We ran rev-vdW-DF2 on zinc substituting for silicon (next to 6 Si, 5 Ti and 1 W) in monoclinic WTi<sub>3</sub>Si<sub>2</sub>Ge<sub>2</sub> (Pm, #6) (on 1 of 8 sublattice sites) and found that its electronic density of states near the Fermi level (within about 0.4 eV) is 0.666 states/eV per atom.
When trigonal Al<sub>6</sub>P<sub>5</sub>As (P3m1, #156) is calculated with PBEsol0, the calculated largest E<sub>g</sub> near the Fermi energy is 2.582 eV and the calculated electronic gap between occupied and empty levels is 2.582 eV.
We ran PBE+D3(BJ) on the (100) surface plane of orthorhombic GaAlO<sub>3</sub> (Pmn2<sub>1</sub>, #31) (9.2 Å slab) (remark: doubtful: the cells may differ in a second way, such as a distortion that only some of them made, so their differences needn't come from the stated change) and found that its ionization potential (IP) is 6.9 eV.
We ran LDA on the (100) surface of In2SeS (Pmn21) (8.2 Å film) (remark: doubtful: it includes the strain energy of another functional's geometry) and found that its surface formation energy is 0.6 J/m^2.
We ran PET-OMAD-S (machine-learned potential) on Pb₃CdSeSTe₂ (P1) and found that its speed of sound (shear waves, polycrystal) is 1.582 km s⁻¹ and its Debye temperature (elastic) is 172.6 K.
When a neutral selenium vacancy (site 1 of 2) in trigonal ordered MoS<sub>0.5</sub>SeTe<sub>0.5</sub> (P3m1, #156) (24-atom supercell, referenced to the pure elements) is calculated with PBE+D3(BJ), the E<sub>form</sub> is 3.2 eV.
We ran LDA on ZrTiSi2 (Pmn21) and found that its electronic density of states near the Fermi level (within about 0.2 eV) is 0.306 states/eV per atom.
When the (110) surface plane of LiMgPdSn-type VFeCoSi (8.0 Å slab) is calculated with PBE (remark: doubtful), the surface formation energy is 2.2 J/m^2.